Computed values

| Compound | Space group | System | Functional | Remark | Surface energy [J/m2] |
|---|---|---|---|---|---|
| Co2Pd6Ni | Fmmm | (001) surface, 11.4 Å film | HSE06 hybrid DFT | doubtful: it includes the strain energy of another functional's geometry | 1.43 |
| Sc₃SiSe (001) surface | No. 11 | 15.1 Å film | HSE12 | doubtful: it includes the strain energy of another functional's geometry | 0.81 |
| Sr₂AlBiO₆ (100) surface | No. 87 | 11.1 Å film | DFT-LDA | doubtful: it includes the strain energy of another functional's geometry | 1.41 |
| Pd₅Ni (101̄0) surface | No. 155 | 6.7 Å film | GAM | doubtful: it includes the strain energy of another functional's geometry | 1.36 |
| hexagonal Ni₃In (101̄0) surface | - | 13.7 Å film | BEEF-vdW | doubtful: it includes the strain energy of another functional's geometry | 1.23 |
| SnPtO₄ (100) surface | No. 65 | 13.1 Å film | r2SCAN meta-GGA | - | 1.72 |
| Ni₃Ag₃Sn₂ (112̄0) surface | No. 166 | 4.3 Å film | DFT (PBEsol) | - | 1.08 |
| GaAl₄P₄As (010) surface | No. 44 | 9.7 Å film | r2SCAN meta-GGA | - | 1.02 |